Calculated properties

- Sr4Lu6O13 (P21/m), compare: mixture: RPBE volume calculated with the RPBE functional 15.11 Å³ per atom, formation energy computed using the RPBE functional -3.048 eV/atom
- sodium tetrachloromercurate (No. 55): DFT-HSE06 computed minimum direct energy gap 3.65 eV